r2SCAN+U+rVV10 predicts that NdNi₂SbO₆ (R3) has a mean atomic volume of 11.7 Å³/atom.